{"compound": "Al(CH₃CH(CH₃)O)Cl₂ adsorbed on Al-terminated Al₃Ti(110)", "method": "optB88-vdW//rev-vdW-DF2", "remark": "the same calculation in rev-vdW-DF2 missed its lab check on binding energies", "adsorption free energy in the harmonic approximation at 200 °C and 10 Pa [eV]": -1.30, "adsorption free energy in the harmonic approximation at 300 °C and 10 Pa [eV]": -1.01, "adsorption free energy in the harmonic approximation at 400 °C and 10 Pa [eV]": -0.73}
{"compound": "Al(EtCp)Cl2 adsorbed on Al/Co-terminated CoAl(110)", "method": "r²SCAN+rVV10//rev-vdW-DF2", "remark": "the same calculation in rev-vdW-DF2 missed its lab check on binding energies; the slab's lower magnetic state isn't used", "adsorption free energy in the harmonic approximation at 200 °C and 10 Pa [eV]": -2.21, "adsorption free energy in the harmonic approximation at 300 °C and 10 Pa [eV]": -1.90, "adsorption free energy in the harmonic approximation at 400 °C and 10 Pa [eV]": -1.59}
{"compound": "AlHF2 adsorbed on Al/Ir-terminated IrAl(110)", "method": "RPBE//rev-vdW-DF2", "remark": "the same calculation in rev-vdW-DF2 missed its lab check on binding energies; a bond is so stretched that an adsorbate may be little more than its pieces", "adsorption free energy in the harmonic approximation at 200 °C and 10 Pa [eV]": -1.17, "adsorption free energy in the harmonic approximation at 300 °C and 10 Pa [eV]": -0.91, "adsorption free energy in the harmonic approximation at 400 °C and 10 Pa [eV]": -0.66}
{"compound": "C₂H₆ on Al-terminated RuAl(100)", "method": "optB88-vdW//rev-vdW-DF2", "remark": "the same calculation in rev-vdW-DF2 missed its lab check on binding energies", "adsorption free energy in the harmonic approximation at 200 °C and 10 Pa [eV]": 0.68, "adsorption free energy in the harmonic approximation at 300 °C and 10 Pa [eV]": 0.86, "adsorption free energy in the harmonic approximation at 400 °C and 10 Pa [eV]": 1.03}
{"compound": "RhF₃ on MnP-type RhSi(011), Si-terminated, in the b < a < c axis setting", "method": "RPBE//rev-vdW-DF2", "remark": "the same calculation in rev-vdW-DF2 missed its lab check on binding energies", "adsorption free energy in the harmonic approximation at 200 °C and 10 Pa [eV]": -2.86, "adsorption free energy in the harmonic approximation at 300 °C and 10 Pa [eV]": -2.58, "adsorption free energy in the harmonic approximation at 400 °C and 10 Pa [eV]": -2.30}
{"compound": "SiCl3OCH3 adsorbed on Si-terminated TaSi2(10-12)", "method": "optB88-vdW//rev-vdW-DF2", "remark": "the same calculation in rev-vdW-DF2 missed its lab check on binding energies", "adsorption free energy in the harmonic approximation at 200 °C and 10 Pa [eV]": 0.65, "adsorption free energy in the harmonic approximation at 300 °C and 10 Pa [eV]": 0.91, "adsorption free energy in the harmonic approximation at 400 °C and 10 Pa [eV]": 1.16}
{"compound": "MoOF_ads on molybdenum (110)", "method": "RPBE//rev-vdW-DF2", "remark": "the same calculation in rev-vdW-DF2 missed its lab check on binding energies", "adsorption free energy in the harmonic approximation at 200 °C and 10 Pa [eV]": -2.95, "adsorption free energy in the harmonic approximation at 300 °C and 10 Pa [eV]": -2.67, "adsorption free energy in the harmonic approximation at 400 °C and 10 Pa [eV]": -2.39}
{"compound": "I atom adsorbed on the Si-terminated Mo₃Si(110) surface", "method": "optB88-vdW//rev-vdW-DF2", "remark": "the same calculation in rev-vdW-DF2 missed its lab check on binding energies", "adsorption free energy in the harmonic approximation at 200 °C and 10 Pa [eV]": -1.57, "adsorption free energy in the harmonic approximation at 300 °C and 10 Pa [eV]": -1.37, "adsorption free energy in the harmonic approximation at 400 °C and 10 Pa [eV]": -1.17}
{"compound": "C₂H₄_ads on ruthenium (101̄1)", "method": "r²SCAN+rVV10//rev-vdW-DF2", "remark": "the same calculation in rev-vdW-DF2 missed its lab check on binding energies", "adsorption free energy in the harmonic approximation at 200 °C and 10 Pa [eV]": -0.71, "adsorption free energy in the harmonic approximation at 300 °C and 10 Pa [eV]": -0.46, "adsorption free energy in the harmonic approximation at 400 °C and 10 Pa [eV]": -0.21}
{"compound": "Al bearing 3 CH₃CH(CH₂)CH₃ ligands, adsorbed on the mixed Al–Rh-terminated (110) facet of RhAl", "method": "optB88-vdW//rev-vdW-DF2", "remark": "the same calculation in rev-vdW-DF2 missed its lab check on binding energies; some starts fell apart, so it may be short-lived", "adsorption free energy in the harmonic approximation at 200 °C and 10 Pa [eV]": -0.35, "adsorption free energy in the harmonic approximation at 300 °C and 10 Pa [eV]": -0.04, "adsorption free energy in the harmonic approximation at 400 °C and 10 Pa [eV]": 0.27}
{"compound": "1,3-CHD/Co(0001)", "system": "chd: 1,3-cyclohexadiene", "method": "optB88-vdW//rev-vdW-DF2", "remark": "the same calculation in rev-vdW-DF2 missed its lab check on binding energies", "adsorption free energy in the harmonic approximation at 200 °C and 10 Pa [eV]": -0.30, "adsorption free energy in the harmonic approximation at 300 °C and 10 Pa [eV]": -0.02, "adsorption free energy in the harmonic approximation at 400 °C and 10 Pa [eV]": 0.25}
{"compound": "CH₂NH* on tetragonal MoSi₂(110) (Mo/Si termination)", "method": "r²SCAN+rVV10//rev-vdW-DF2", "remark": "the same calculation in rev-vdW-DF2 missed its lab check on binding energies", "adsorption free energy in the harmonic approximation at 200 °C and 10 Pa [eV]": -1.03, "adsorption free energy in the harmonic approximation at 300 °C and 10 Pa [eV]": -0.75, "adsorption free energy in the harmonic approximation at 400 °C and 10 Pa [eV]": -0.47}